Simulation summary

amorphous oxide with a metal composition of In:Ga:Zn = 3:2:1, O atom (bonded to 2 In and 1 Ga; 3.01 Å from the defect) at an O vacancy (charge 0; the missing O was bonded to 2 In, 1 Ga and 1 Zn; nearest metals Zn at 1.5 Å, Ga at 1.7 Å, In at 2.2 Å, In at 2.7 Å and In at 3.2 Å)
functional: LAK on r2SCAN geometries
remark: such values missed their lab check; a learned potential made the glass
¹⁷O quadrupolar coupling constant C_Q: 2.84 MHz

a-Ga-Zn-O (cation ratio Ga:Zn = 5:1), O atom (bonded to 2 Ga and 1 Zn; 3.78 Å from the defect) at an O vacancy (charge +2; the missing O was bonded to 3 Ga; nearest metals Ga at 2.0 Å, Ga at 2.1 Å, Ga at 2.7 Å, Ga at 2.9 Å and Ga at 3.3 Å)
functional: HSE06 on r2SCAN geometries
remark: such values missed their lab check; a learned potential made the glass; includes a lasting rearrangement of the glass
¹⁷O quadrupolar coupling constant C_Q: 5.84 MHz

the reaction HCHO* → HCO* + H* on Ru(0001) precovered with 5.9 C2H5 per nm², 1.02 nm² cell
functional: RPBE//rev-vdW-DF2
remark: any barrier to entering the layer is left out
TS energy vs. gas-phase reactant: 0.43 eV

amorphous-phase GeSe2, reaction Ge-Se + HBr → Ge-Br + H-Se of one molecule with one Ge-Se bond, mean from a sample of 3 typical bonds
functional: rev-vdW-DF2 on r2SCAN+rVV10 geometries
remark: barely checked against measurements; a learned potential made the glass; probably about 0.2 eV too low, to judge by coupled cluster on molecules; at some sites the attacked bond doesn't fully break; at some sites a higher saddle may lie on the way
ETS (vs. free gas + empty glass): 0.81 eV
activation energy Ea from the lowest-energy pre-reaction state at the bond: 0.82 eV